First-principles data

* clean Si(111)-2×2 with adatoms, band of the Si-B stretch of BH3 bonded to Si (mixed with the motion of the slab's own bonds; one mode per cell) at the reacting site after the step B2H6(g) → BH3* + BH3(g) (at an adatom and the nearest rest atom (bare Si and bare Si)), supercell cross-section 1.5 nm²: PBEsol (remark: not checked against measurements; the product may have lower forms) integrated IR absorption intensity per cell, polarised along the surface normal 4.3 km/mol
* amorphous SiO2 bearing 2.1 O-bound trimethylsilyl (TMS) groups and 2.1 OH per square nanometer, band of the antisymmetric Si-O stretch of OH bonded to Si (mixed with the motion of the slab's own bonds; one mode per cell), supercell cross-section 1.5 nm²: rev-vdW-DF2 (remark: not checked against measurements; one small patch, and a learned potential made the glass) integrated IR absorption intensity per cell, polarised along the surface normal 4.7 km/mol